formula	system	functional	remark	result
homogeneous gas-phase protolytic reaction between WF$_6$ and CH$_3$CH$_2$OH producing W(CH$_3$CH$_2$O)F$_5$ and HF	-	CCSD(T)//ωB97X-D3(BJ)	the same calculation in ωB97M-V missed its lab check on activation energies; its basis overbinds saddles with such heavy atoms, so the barrier is probably too low	298 K activation enthalpy for the singlet channel measured from the separated-reactant asymptote 44.7 kJ/mol
ligand-exchange pathway from WH$_2$F$_4$ + SiH$_4$ to WH$_3$F$_3$ + SiH$_3$F in the gas phase	-	CCSD(T)//ωB97X-D3(BJ)	not checked against measurements; a structure keeps a stray imaginary mode; its basis overbinds saddles with such heavy atoms, so the barrier is probably too low	298 K activation enthalpy for the singlet channel measured from the separated-reactant asymptote 10.4 kJ/mol
O + Pt(CH$_3$)$_2$(CO)$_2$ → OH + Pt(CH$_2$)(CH$_3$)(CO)$_2$ (abstraction, gas phase)	-	r2SCAN-D4//ωB97X-D3(BJ)	the same calculation in ωB97M-V missed its lab check on activation energies	ΔH‡(298 K) relative to separated reactants on the triplet surface -31.3 kJ/mol
homogeneous gas-phase protolytic reaction between TiClI$_3$ and HCl producing TiCl$_2$I$_2$ and HI	-	ωB97M-V//ωB97X-D3(BJ)	this method missed its lab check on activation energies	298 K activation enthalpy for the singlet channel measured from the separated-reactant asymptote 57.9 kJ/mol
gas-phase Si₂H₆ activation by IrCl₃ through oxidative addition to yield Ir(SiH₃)₂Cl₃	-	ωB97M-V//ωB97X-D3(BJ)	this method missed its lab check on activation energies; strong spin-orbit coupling is left out	ΔH‡(298 K) relative to separated reactants on the triplet surface -117.9 kJ/mol
the gas-phase oxidative addition Rh(acac)(CO) + HF → RhH(acac)F(CO)	acac: acetylacetonate	ωB97M-V//ωB97X-D3(BJ)	this method missed its lab check on activation energies	298 K activation enthalpy for the singlet channel measured from the separated-reactant asymptote 16.9 kJ/mol
homogeneous gas-phase protolytic reaction between BCl$_3$ and (CH$_3$)$_3$CNH$_2$ producing BCl$_2$NHC(CH$_3$)$_3$ and HCl	-	PBE0-D3(BJ)//ωB97X-D3(BJ)	the same calculation in ωB97M-V missed its lab check on activation energies	298 K activation enthalpy for the singlet channel measured from the separated-reactant asymptote -7.6 kJ/mol
homogeneous gas-phase protolytic reaction between RuHCl$_3$ and H$_2$ producing RuH$_2$Cl$_2$ and HCl	-	PBE0-D3(BJ)//ωB97X-D3(BJ)	the same calculation in ωB97M-V missed its lab check on activation energies; a ground state's spin is unsure	298 K activation enthalpy for the singlet channel measured from the separated-reactant asymptote 55.0 kJ/mol
homogeneous gas reaction TiBr$_4$ + GeH$_2$ → Ti(GeH$_2$Br)Br$_3$ (bond insertion)	-	CCSD(T)//ωB97X-D3(BJ)	the same calculation in ωB97M-V missed its lab check on activation energies; its basis overbinds saddles with such heavy atoms, so the barrier is probably too low	298 K activation enthalpy for the singlet channel measured from the separated-reactant asymptote -26.9 kJ/mol
ligand-exchange pathway from ReF$_6$ + SiH(CH$_3$)$_3$ to ReHF$_5$ + SiF(CH$_3$)$_3$ in the gas phase	-	PBE0-D3(BJ)//ωB97X-D3(BJ)	not checked against measurements; part of the path wasn't followed, so the barrier may be higher; strong spin-orbit coupling is left out	activation enthalpy at 298 K relative to the separated reactants on the doublet surface 33.1 kJ/mol
homogeneous gas-phase protolytic reaction between Ta(CH$_3$)$_3$Cl$_2$ and CH$_3$OH producing Ta(CH$_3$O)(CH$_3$)$_3$Cl and HCl	-	ωB97M-V//ωB97X-D3(BJ)	this method missed its lab check on activation energies	298 K activation enthalpy for the singlet channel measured from the separated-reactant asymptote 17.0 kJ/mol
gas-phase reaction of the precursor Rh(hfac)(CO)$_2$ with the co-reactant CH$_3$OH, giving RhH(CH$_3$O)(hfac)(CO)$_2$ by oxidative addition	hfac: hexafluoroacetylacetonate	r2SCAN-D4//ωB97X-D3(BJ)	the same calculation in ωB97M-V missed its lab check on activation energies	298 K activation enthalpy for the singlet channel measured from the separated-reactant asymptote 141.4 kJ/mol
gas-phase abstraction Sc(Me-amd)3 + CH3 → Sc(CH3NC(CH3)NCH2)(Me-amd)2 + CH4	Me-amd: N,N'-dimethylacetamidinate	PBE0-D3(BJ)//ωB97X-D3(BJ)	the same calculation in ωB97M-V missed its lab check on activation energies	activation enthalpy at 298 K relative to the separated reactants on the doublet surface 7.5 kJ/mol
silyl-transfer reaction CuI + SiHCl$_3$ → Cu(SiCl$_3$) + HI in the gas phase	-	ωB97M-V//ωB97X-D3(BJ)	not checked against measurements; the saddle lies below the separated products	298 K activation enthalpy for the singlet channel measured from the separated-reactant asymptote 87.0 kJ/mol
gas-phase reaction CoCp(CO)2 + SiH(OSiH3)3 → CoH(CO)2 + Si(OSiH3)3(cyclo[CHCHCHCHCH])	second reactant: a molecular model of a hydride; surface modeled: silica	r2SCAN-D4//ωB97X-D3(BJ)	not checked against measurements; the saddle lies below the separated products	ΔH‡(298 K) relative to separated reactants on the triplet surface 168.9 kJ/mol
gas-phase protolysis RhCp(CO)2 + CH3C(O)OH → Rh(CH3C(O)O)(CO)2 + CpH	-	r2SCAN-D4//ωB97X-D3(BJ)	the same calculation in ωB97M-V missed its lab check on activation energies; part of the path wasn't followed, so the barrier may be higher	298 K activation enthalpy for the singlet channel measured from the separated-reactant asymptote 64.0 kJ/mol